Within r2SCAN meta-GGA, monoclinic BaLaBS4 (C2/m) is found to have a mean distance from the La site to its 3 nearest neighbours of 2.898 Å. Within SevenNet-0 (machine-learned potential), hexagonal TiPtGe (P-6m2) (remark: without LO-TO splitting) is found to have a highest zone-center phonon of 189 cm-1. tetragonal BeZnGe2As4 (I-42m) was studied in DFT (PBEsol), where its volume equals 20.9 Å³/atom. Cu2GaSi (P4/mmm) was studied in WC (remark: doubtful: it includes the strain energy of another functional's geometry), where its formation energy equals 0.06 eV/atom. Within DFT (PBEsol), VGe (P213) is found to have a density of states within about 0.2 eV of the Fermi level of 0.533 states/eV per atom. Within PET-OMat-S+D3(BJ) (machine-learned potential), monoclinic ScBr2Cl (C2/m) is found to have a bulk modulus of 14 GPa. Within DFT (PBEsol), MgAg2Al2 (C2/m) (+1.2% biaxial strain in the (001) plane) is found to have a density of states within about 0.2 eV of the Fermi level of 0.248 states/eV per atom and a mean in-plane stress, positive in tension of 1.015 GPa. Within GFN1-xTB (tight binding), monoclinic ordered Ge0.75Si0.25C (Pm) (remark: doubtful: it relaxed to a cell whose proportions differ from the given one's by over 8%; without LO-TO splitting) is found to have a highest zone-center phonon of 1184 cm-1.